GeSnO3 (No. 38)
functional: GW (G₀W₀@PBE)
theoretical E_g (direct): 3.213 eV

GaAlN2 (No. 123)
functional: SCAN
V/N: 8.8 Å^3/atom

InGaNAs (No. 160)
functional: DFT-PBE
formation energy: 0.03 eV/atom

CsCl-type PdLi, biaxially strained by +1% in the (001) plane
functional: DFT (r2SCAN)
remark: without LO-TO splitting
highest optical phonon frequency at Γ: 384 cm-1

PdCrO2 (No. 12)
functional: DFT (LDA)
remark: doubtful: the average over energy may be far from the value at the Fermi level itself, and can even change the other way
electronic density of states near the Fermi level (within about 0.4 eV): 0.401 states/eV per atom

Na3SI (R3), on the lattice of Ag3SI
functional: DFT-PBE
bulk modulus B: 46 GPa

Zr3Cl4F2, 2D sheet
functional: DFT-PBEsol
valence band maximum below the vacuum level: 4.04 eV

Bi4SeTe5, 2D sheet, in-plane uniaxial ε = +1.2%, ⊥ shortest lattice translation
functional: DFT-PBEsol
lattice parameter a: 4.290 Å
unit-cell parameter b: 7.542 Å
average distance from each atom to its closest neighbor: 3.059 Å
out-of-plane distance between the outermost atoms: 7.466 Å
minimum first-shell distance around Te: 3.035 Å
longest Te–X distance (X = first-shell neighbor): 3.201 Å

Sr2AgInO4 (P4/mmm)
functional: HSE06@PBE
theoretical E_g (direct): 3.156 eV

InAlP2 (No. 115), biaxially strained by +1.6% in the (001) plane
functional: PET-MAD-S 1.6 (machine-learned potential)
minimum optical phonon frequency ω_min at the Γ point (imaginary modes negative): 107.1 cm-1

hexagonal FeNiGe, biaxially strained by +1.6% in the (11-20) plane
functional: DFT-PBE
magnetic moment: 0.80 Bohr magnetons per atom

rock-salt europium sulphide, -0.8% [111] uniaxial strain
functional: TPSS
remark: doubtful
electronic density of states near the Fermi level (within about 0.2 eV): 0.829 states/eV per atom
spin polarisation of the electronic states near the Fermi level: 83.45 %

CdHg2Zn2S5 (No. 44), biaxially strained by +1.5% in the (010) plane
functional: mBJ
average electron effective mass: 0.23 m₀

ZrCo6Ge3Si3 (No. 187)
functional: SevenNet-l3i5 (machine-learned potential)
minimum optical phonon frequency ω_min at the Γ point (imaginary modes negative): -37.08 cm-1

Cs2SnBr3I3 (No. 160), biaxially strained by +1% in the (11-20) plane
functional: DFT (r2SCAN)
ε_⊥ (normal to the (11-20) plane): -0.563 %

Pt2Co2GeSi3 (No. 6)
functional: revPBE
V/N: 14.2 Å^3/atom